Calculated properties

Within HSE06 hybrid DFT, CuAg3Cd2Si2Te8 [C2] is found to have an enthalpy of mixing ΔH_mix from the I-42m end members Cu2CdSiTe4 and Ag2CdSiTe4 of 3.730 meV per atom.
CuAgCdSiTe4 [C2] was studied in HSEsol (remark: doubtful: it includes the strain energy of another functional's geometry), where its enthalpy of mixing ΔH_mix from the I-42m end members Cu2CdSiTe4 and Ag2CdSiTe4 equals 0.526 meV per atom.